First-principles data

We ran r2SCAN+U shifted to the HSE06 gap on Mn2(SO4)3 (P21/c) and found that its long-wavelength index of refraction is 1.85, its electronic dielectric constant is 3.41, its n(589 nm) is 1.94, its birefringence Δn at long wavelengths is 0.129, its birefringence at 589 nm is 0.168 and its reciprocal dispersive power is 8.2. When YPt2Sn (P21/m) is calculated with r²SCAN, the Y 4d PDOS at E_F (states/eV/Y atom) is 0.40, the Pt 5d PDOS at E_F (states/eV/Pt atom) is 0.17, the Sn 5s PDOS at E_F (states/eV/Sn atom) is 0.050 and the Sn 5p PDOS at E_F (states/eV/Sn atom) is 0.40. We ran r²SCAN on MgHfGa (P63/mmc) and found that its Hf 5d PDOS at E_F (states/eV/Hf atom) is 0.71, its Ga 4s PDOS at E_F (states/eV/Ga atom) is 0.004 and its Ga 4p PDOS at E_F (states/eV/Ga atom) is 0.071. We ran r²SCAN on Fe9Co7 (Pm-3m) and found that its number of 3d electrons per iron atom in filled states is 6.7, its occupied Fe 3d band center relative to the Fermi level is -3.23 eV, its number of 3d electrons per cobalt atom in filled states is 7.8 and its occupied Co 3d band center relative to the Fermi level is -2.86 eV. We ran r2SCAN shifted to the HSE06 gap on Cs3BaMg2F9 (P-3m1) and found that its ordinary refractive index at 589 nm is 1.53 and its refractive index at 589 nm for light polarized along c is 1.54. When Ba2Cu2SeSF2 (P4mm) is calculated with r²SCAN, the dE_g/dP is -4.6 meV/GPa, the calculated dE_g/d ln V is 0.29 eV, the calculated derivative of the smallest direct gap with respect to ln V is 0.29 eV and the bulk modulus −V(∂P/∂V) is 63.1 GPa. When Cs5TaS4Br2 (Amm2) is calculated with r2SCAN+rVV10, the calculated SOC-corrected minimum direct gap is 3.40 eV. We ran r2SCAN+U+rVV10 on C3H4FeO5 (Pc) and found that its B_0 is 24 GPa. When Sc3Rh4Sb (R-3m) is calculated with r²SCAN, the wavelength of the reflectance dip is 420 nm and the reflectivity at the dip wavelength is 34 %. When C-type RhP3O9 is calculated with r²SCAN, the bulk-to-shear modulus ratio is 1.41, the P-wave velocity V_P is 6.01 km/s, the shear wave velocity is 3.63 km/s, the Debye velocity is 4.01 km/s, the characteristic Debye temperature Θ is 522 K and the lower limit of lattice thermal conductivity is 1.4 W/m-K. When NaLa2(CO3)3F (P-6m2) is calculated with r2SCAN + spin-orbit coupling, the SOC-induced valence-band spin splitting is 0.00 meV and the conduction-band spin splitting Δ_c is 0.00 meV. We ran r2SCAN+U on ZnMnO2 (I-42d) and found that its effective mass of conduction electrons within the a–b plane is 0.28 m0 and its electron effective mass along c is 0.29 m0.